DFT results

cubic cadmium fluoride | r2SCAN+rVV10 | TO phonon at Γ: 234 cm⁻¹; vs experiment: zone-centre TO phonon = 200 cm⁻¹ (fluorite, far-IR reflectance)
YVO4 (space group I41/amd) | HSEsol (remark: the highest polar mode's) | TO phonon at Γ: 846 cm⁻¹
NaCl-type rubidium iodide | BEEF-vdW | TO phonon at Γ: 68.2 cm⁻¹; vs experiment: zone-centre TO phonon = 74 cm⁻¹
zinc oxide (ZnO) | r2SCANh (remark: the highest polar mode's) | TO phonon at Γ: 406 cm⁻¹; vs experiment: zone-centre TO phonon = 380 cm⁻¹ (wurtzite, A1, bulk, Raman)
rock-salt manganese(II) oxide | r2SCANh | TO phonon at Γ: 255 cm⁻¹; vs experiment: zone-centre TO phonon = 262 cm⁻¹ (infrared reflectivity oscillator fit)
BiCu3S3 (space group P212121) | BLYP (remark: the highest polar mode's) | TO phonon at Γ: 303 cm⁻¹
HT-lithium cobalt oxide | DFT-LDA (remark: the highest polar mode's) | TO phonon at Γ: 563 cm⁻¹
sodium chloride (NaCl) | rev-vdW-DF2 | TO phonon at Γ: 171 cm⁻¹; vs experiment: zone-centre TO phonon = 164 cm⁻¹ (approximate, single infrared absorption band)